First-principles data

1. (010) NbTaO₅ surface (Cm, #8): r²SCAN+rVV10 semilocal ionisation energy 6.97 eV, semilocal electron affinity 4.33 eV